TiN(100) (bare) versus OH-terminated a-SiO2 at 4.1 per nm², initial uptake of MoCl5 after the inhibitor pivalic acid (100 Pa; a layer with a one-molecule gap in each cell wherever it stays), precursor at 10 Pa; transition-state theory on optB88-vdW//r2SCAN+rVV10 (no better than guessing on published processes) (remark: r2SCAN+rVV10 missed its lab check on sticking probabilities; first steps on ideal surfaces, not a film's selectivity; one patch of a glass that a learned potential made; the limits are for a further step that takes 1 s or no time; the slab has a lower form; this approach missed its lab check on selectivity; uptake on TiN(100) is rough); lower-bound estimate of the decadic logarithm of the uptake-rate ratio of TiN(100) to SiO2 at 250 °C 1.9; upper bound of the log10 uptake-rate ratio of TiN(100) to SiO2 at 250 °C 3.2